{"compound": "a free-standing (101) film of 6 cation layers cut from tetragonal (P42/nmc) HfO2", "system": "indexed on a 3.6 × 3.6 × 5.2 Å cell, bare, doped with 2 N for O and 1 O vacancy per 45 Å² cell, dopants in the outermost cation layer", "method": "LDA on r2SCAN+rVV10 geometries", "remark": "not checked against measurements; the doped film is only metastable", "nitrogen incorporation energy with uptake of NH₃ and release of H₂O [eV per N]": 2.675, "E_vac offset change vs. undoped film (dopant-side face − far face) [eV]": 0.24}